Simulation summary

## ordered In1.5Ga0.5O3 (#148)
HSEsol results
ΔHf: -1.78 eV atom⁻¹

## Pt2Nb4N3 (#164)
r2SCAN results
ΔHf: -0.93 eV atom⁻¹

## CoTi2O2(PO4)2 (#14)
r2SCAN+U results
ΔHf: -2.72 eV atom⁻¹

## La4Mo6O23Te (P1)
r2SCANh results
ΔHf: -2.59 eV atom⁻¹

## La13Nd6O28 (#164)
r2SCAN results
ΔHf: -3.58 eV atom⁻¹

## Ti6InGa (Pm-3)
r2SCAN results
ΔHf: -0.24 eV atom⁻¹

## Lu2Cr3O12 (#70)
r2SCAN results
ΔHf: -2.44 eV atom⁻¹

## Mg2TiO4 (P4122)
r2SCAN results
ΔHf: -3.18 eV atom⁻¹
experiment: Mg2TiO4 (Fd-3m): formation enthalpy -2164 kJ/mol (298 K)

## Ti4Nb2S9 (#164)
r2SCAN+rVV10 results
ΔHf: -1.41 eV atom⁻¹

## MgBe4O5 (#82)
r2SCAN+rVV10 results
ΔHf: -2.92 eV atom⁻¹

## Al5O6 (C2/m)
r2SCAN results
ΔHf: -2.82 eV atom⁻¹

## WReON3H2 (#6)
r2SCAN+rVV10 results
ΔHf: -0.75 eV atom⁻¹

## Sr2Th3Si3C (#193)
r2SCAN results
ΔHf: -0.52 eV atom⁻¹

## CsSc25Hf5Se32S16 (P2/m)
r2SCAN+rVV10 results
ΔHf: -1.93 eV atom⁻¹

## PbCd2HfO6 (#146)
r2SCAN results
ΔHf: -1.92 eV atom⁻¹

## NaTi3Ru3AlTe (#119)
r2SCAN results
ΔHf: -0.81 eV atom⁻¹